Formula  Symmetry  Functional  Volume per atom [Å^3/atom]
orthorhombic Y₂Fe₂C₂H  #47  r2SCAN  14
orthorhombic Mg2 O3 V1  #72  r2SCAN+U  10